Computed values

Compound	Space group	Theory	Remark	Magnetization M [μB/atom]
AlNb4O10	P4_2/mnm	r²SCAN	the magnetic order is undecided	0.1